Crystal & System & Theory & Remark & ∫(ρ↑ − ρ↓) dV over the atom's Voronoi cell [electrons] \\
\hline
elemental silicon & pair made of an interstitial Fe atom and an In substitutional, charge +1, spin 2, about Cs symmetry, nucleus: Si with 4 Si at 2.34 to 2.35 Å, 4.83 Å from the atom with the most spin & PBEsol on HSE06 geometries & another electronic state than HSE06's; not a gapped ground state in this method & 0.020 \\